DFT results

- Ti substituting for Sc at the coincidence interface of Al3Sc(111) with Ta-terminated WC-type TaN(0001), A = 0.87 nm² per solute, coincidence lattice of 1:4 surface meshes, azimuthal rotation 0°, TaN strained by -1.6% and -1.6%: RPBE (remark: the same calculation in r2SCAN missed its lab check; an idealized interface, with no sites tried inside the TaN; the conductor would break within itself first) solute-induced change in the work of separation per solute atom in the Rice-Wang model, solute on the TaN side after fracture (negative = embrittling) 2.46 eV
- amorphous In-Ga mixed oxide with a molar In-to-Ga ratio of 1:1, O atom (neighbours Ga at 1.82 Å (which has 5 O), In at 2.19 Å (5 O), In at 2.23 Å (6 O), In at 2.58 Å (7 O); 2.36 Å from the defect) at an O vacancy with one H 2.4 Å away (charge -1; as H on metal; the missing O was bonded to 1 In and 2 Ga; the metals nearest to the vacant site are Ga at 1.3 Å, In at 1.9 Å, Ga at 2.2 Å, Ga at 3.6 Å and In at 3.6 Å): LAK ΔSCF on r2SCAN geometries (remark: not checked against measurements; a learned potential made the glass; metals trap two of the electrons, and in HSE06 such forms are almost never as stable as charge +1; without the cell's charged background, about 0.2 eV higher per unit of positive charge) O 1s core-level shift (CLS) from the mean O binding energy in the pristine film -0.77 eV